Calculated properties

A surface Si atom (bonded to 3 Si, and to Cl of the adsorbate; 0.3 Å below the adsorbate-free surface's top heavy atom; one of 2 alike) beside reacted WCl5 (split into Cl3W (on Si) and 2 × Cl (on Si)) on bare Si(100), with buckled dimers (p(2×2)) (coverage 0.85 per nm²) was studied in r²SCAN on r²SCAN+rVV10 geometries (remark: other products may be lower), where its Bader charge of Si (ground state) equals 0.62 e, its Bader charge of Si (with the core hole, counting its charge) equals -0.48 e and its range of the initial-state Si 2p3/2 shifts over the like atoms (highest less lowest) equals 0.07 eV.

O on C's site next to S on C's site in 4H-SiC in P63mc (4H polytype, charge 0, on the C site with 4 Si at 1.89 Å and the C site with 4 Si at 1.88 to 1.90 Å, atom: Si with 1 O at 1.67 Å, 2 C at 1.88 to 1.91 Å, 2 Si at 2.32 to 2.62 Å and 1 S at 2.58 Å, 1.7 Å from the defect) was studied in r²SCAN, where its Bader charge of Si (ground state) equals 1.91 e and its change in the Bader charge of Si (from the perfect crystal) equals -0.83 e.

Within r²SCAN on r²SCAN+rVV10 geometries, a surface Si atom (bonded to O, Si and Ge, and to O of the adsorbate; 1.4 Å below the adsorbate-free surface's top heavy atom) beside reacted hexafluoroacetylacetone (enol) (inserted into a surface Ge-Si bond) on Si0.5Ge0.5(100) with Si–OH and Ge–H on every dimer, alternating sides along the dimer row (0.82 nm⁻² coverage) (remark: one random arrangement of the alloy; other products may be lower) is found to have a Bader charge of Si (ground state) of 1.69 e and a Bader charge of Si (with the core hole, counting its charge) of 1.10 e.